Simulation summary

PBEsol run on D022 Al3Nb (100), 3.8 Å film finished: γ_surf = 2.2 J m⁻²
PBEsol run on CoNiPt2, (100) slab, about 9 Å thick ({110} on the underlying tetragonal axes), with Sn for the outermost Pt finished: mean NN distance = 2.564 Å, vertical distance between the top and bottom atoms = 8.062 Å, nearest-neighbor distance between a substituted site and the rest of the film = 2.642 Å
LDA run on MoNi2, (001) slab, about 11 Å thick, with Pt for the outermost Ni finished: D(E) averaged from about 0.2 eV below to about 0.2 eV above EF = 0.858 states/eV per atom
r2SCAN run on CoPTa4 in P4/mcc finished: volume = 15 Å^3/atom
PBEsol run on Hf3TaRh2 in P4/mmm, (110) surface, 6.9 Å film finished: γ_surf = 2.1 J m⁻²
PBEsol run on TaRuAu in I4mm finished: E_form = -0.2 eV per atom
PBEsol run on Rh2O3(II)-type Ga2O3 (100), 3.7 Å film finished: γ_surf = 1.3 J m⁻²
N12 run on YPd4Al3 in R-3m, Ge substituting for Al (7-fold site), 1 in 12 (remark: doubtful: it includes the strain energy of another functional's geometry) finished: substitution energy = 0.4 eV
HSE06 run on fergusonite LaNbO4, Fe_Nb, 1 in 4 finished: calculated energy separation between the highest filled and lowest empty states = 2.275 eV, net spin magnetization integrated over the cell = 3 Bohr magnetons, largest local magnetic moment (spin contribution) = 2.426 Bohr magnetons
r2SCAN+SOC run on LaAg5 in F-43m, neutral B interstitial, 24-atom cell, La-rich finished: defect formation energy = 2.0 eV
r2SCAN run on CdCu2S2SiTe2 in Fmm2 finished: volume = 23 Å^3/atom
HSE06 run on AgAu2Zn in P4/mmm finished: D(E) averaged from about 0.2 eV below to about 0.2 eV above EF = 0.229 states/eV per atom, mean Fermi velocity ⟨vF⟩ = 13.31 10⁵ m/s